Simulation summary

Nitrogen substituting for oxygen (N(O)) (next to 2 V) in melilite-type K2CoV2O7 (1 in 14) was studied in r²SCAN+rVV10, where its calculated largest gap near E_F equals 1.129 eV and its calculated HOMO-LUMO energy gap ΔE_HL equals 0.021 eV.

Within sX-LDA, Y3Sc3In2N8 (R-3m) is found to have a calculated largest gap near E_F of 1.254 eV and a calculated HOMO-LUMO energy gap ΔE_HL of 1.254 eV.

Within HSE06, phosphorus substituting for germanium (PGe) (next to 3 Si and 1 Sn) in ordered Sn0.125Ge0.25Si0.625 (Pm) (1 in 8) is found to have a calculated largest gap near E_F of 0.626 eV and a calculated HOMO-LUMO energy gap ΔE_HL of 0.000 eV.

GdP5 (P21/m) was studied in HSE06, where its calculated largest gap near E_F equals 0.576 eV, its calculated HOMO-LUMO energy gap ΔE_HL equals 0.576 eV and its maximum site-projected spin moment equals 7.071 μ_B.

Within HSE06, Pb substituting for In (site 2 of 3) in In3Al5P6As2 (Pm) (1 in 6) is found to have a calculated largest gap near E_F of 0.676 eV and a calculated HOMO-LUMO energy gap ΔE_HL of 0.000 eV.

CaMg3O4 (Pmmm) was studied in LDA, where its calculated largest gap near E_F equals 3.982 eV and its calculated HOMO-LUMO energy gap ΔE_HL equals 3.982 eV.

La2Zr2GeO9 (C2/m) was studied in DSH+SOC, where its calculated largest gap near E_F equals 6.776 eV and its calculated HOMO-LUMO energy gap ΔE_HL equals 6.776 eV.

Within HSE06, arsenic substituting for phosphorus (AsP) in potassium difluorophosphate (KPO2F2) (Pnma) (1 in 4) is found to have a calculated largest gap near E_F of 6.431 eV and a calculated HOMO-LUMO energy gap ΔE_HL of 6.431 eV.

Fluorine substituting for oxygen (FO) in BaTlO6I (P312) (1 in 18) was studied in PBEsol (remark: doubtful), where its calculated largest gap near E_F equals 0.655 eV.

A neutral selenium vacancy (VSe) (site 4 of 8) in ordered Cd0.625Zn0.375Se (P3m1) (48-atom cell) was studied in DSH+SOC, where its calculated largest gap near E_F equals 2.017 eV and its calculated HOMO-LUMO energy gap ΔE_HL equals 2.017 eV.

Iridium substituting for zinc (IrZn) (site 5 of 8) in zinc monosulfide (ZnS) (P3m1) (1 in 24) was studied in r²SCAN+rVV10, where its calculated largest gap near E_F equals 0.665 eV and its calculated HOMO-LUMO energy gap ΔE_HL equals 0.665 eV. Measurements on undoped ZnS (zincblende, F-43m) find a band gap of 3.8 eV (direct).

Within HSE06, In2Al2PSb3 (P-4m2) is found to have a calculated largest gap near E_F of 1.061 eV and a calculated HOMO-LUMO energy gap ΔE_HL of 1.061 eV.

Within r²SCAN+SOC, lead substituting for indium (PbIn) (site 3 of 3) in In6GaP7 (Imm2) (1 in 12) is found to have a calculated largest gap near E_F of 0.572 eV and a calculated HOMO-LUMO energy gap ΔE_HL of 0.000 eV.

A neutral O vacancy (site 2 of 3) in tavorite-type HFeSO5 (C2/c) (32-atom cell) was studied in B1WC (remark: not the ground state), where its calculated largest gap near E_F equals 2.273 eV, its calculated HOMO-LUMO energy gap ΔE_HL equals 2.273 eV, its net spin magnetization integrated over the cell equals 20 μ_B and its maximum site-projected spin moment equals 4.226 μ_B.

Within DD-r²SCANH, Cu substituting for Zn (site 4 of 6) in Zn6S3Se2Te (P3m1) (1 in 18) is found to have a calculated largest gap near E_F of 1.391 eV and a calculated HOMO-LUMO energy gap ΔE_HL of 0.000 eV.

Within r2SCAN, zinc substituting for mercury (ZnHg) in MgCd2HgSe4 (I-42m) (1 in 5) is found to have a calculated largest gap near E_F of 1.235 eV and a calculated HOMO-LUMO energy gap ΔE_HL of 1.235 eV.

Within PBEsol, a two-dimensional structure of AuPS2 is found to have a calculated largest gap near E_F of 0.721 eV and a calculated HOMO-LUMO energy gap ΔE_HL of 0.721 eV.

Phosphorus substituting for oxygen (PO) (next to 1 Cd and 3 Sn) in CdSn2ZnO4 (Pm) (1 in 16) was studied in HSE06+D3(BJ), where its calculated largest gap near E_F equals 1.018 eV and its calculated HOMO-LUMO energy gap ΔE_HL equals 0.000 eV.

Within PBEsol, fluorine substituting for nitrogen (FN) (site 4 of 8) in ZnN6 (C2) (8.33% F) is found to have a calculated largest gap near E_F of 0.729 eV and a calculated HOMO-LUMO energy gap ΔE_HL of 0.729 eV.

ordered ZrS0.4Se1.6 (C2/m) was studied in vdW-DF, where its calculated largest gap near E_F equals 0.465 eV and its calculated HOMO-LUMO energy gap ΔE_HL equals 0.465 eV.

Within sX-LDA, a neutral selenium vacancy (VSe) (site 1 of 3) in ordered GeSe0.75Te0.25 (Pm) (32-atom cell) is found to have a calculated largest gap near E_F of 0.467 eV and a calculated HOMO-LUMO energy gap ΔE_HL of 0.467 eV.

Na3InCl6 (R-3) was studied in HSE06, where its calculated largest gap near E_F equals 5.140 eV and its calculated HOMO-LUMO energy gap ΔE_HL equals 5.140 eV.

Cu substituting for Ti (site 1 of 2) in hexagonal BaTiO3 (P63/mmc) (1 in 6) was studied in r2SCAN, where its calculated largest gap near E_F equals 1.508 eV and its calculated HOMO-LUMO energy gap ΔE_HL equals 0.000 eV. Measurements on undoped BaTiO3 (tetragonal, P4mm) find a band gap of 3.2 eV.

Indium substituting for zinc (InZn) (site 3 of 3) in Mg3Cd2Zn3O8 (Pm) (1 in 6) was studied in HSE06, where its calculated largest gap near E_F equals 1.946 eV and its calculated HOMO-LUMO energy gap ΔE_HL equals 0.000 eV.